Calculated properties

Formula & Space group & System & Method & Remark & Result \\
\hline
tetragonal AuInTe2 & I-42m, #121 & (001) facet, 6.9 Å film & HSE06 & - & calculated Eg^dir 2.459 eV \\
tetragonal MgFe4Sn6 & I-42m, #121 & - & optB88-vdW & doubtful: it includes the strain energy of another functional's geometry & enthalpy of formation 0.13 eV per atom \\
monoclinic IrPtGe2Si2 & C2/m, #12 & - & PBEsol & - & density of states within about 0.4 eV of the Fermi energy 0.247 states/eV per atom \\
rhombohedral CdS & R3m, #160 & neutral V_S center (site 3 of 3), 24-atom cell, S-rich & OFR2 & doubtful: it includes the strain energy of another functional's geometry & ΔEf 3.04 eV \\